Ti2GaB3 [Imm2] by r2SCAN+D3(BJ) → N(E) within ~0.4 eV of E_F 0.173 states/eV per atom
chalcopyrite CuInS2 [I-42d], +3% biaxial strain in the (001) plane by HSE06 hybrid DFT → calculated E_g^dir 1.108 eV [observed: unstrained CuInS2 (chalcopyrite, I-42d): band gap = 1.5 eV (298 K)]
CuAgMnSiTe4 [I-4] by PBEsol+SOC → magnetic moment per atom 0.62 μB per atom
CuAuIn4 [P4/mmm] by WC → mean atomic volume 22.4 Å3/atom
Ba2LaTaO6 [I4/m] by PET-OMAD-S (machine-learned potential) → mean atomic volume 16.1 Å3/atom
NbTiC2 [P4/mmm] by DFT (PBEsol) → ab-plane ρ × λ 9.591 10⁻¹⁶ Ω m², out-of-plane (c-axis) ρλ product 9.379 10⁻¹⁶ Ω m²
Ru7Al2 [P-3m1] by HSE06 hybrid DFT → calculated E_gap 0.00 eV
CsLi2F3 [I4/mmm] by r2SCAN meta-GGA → static dielectric constant κ 11.6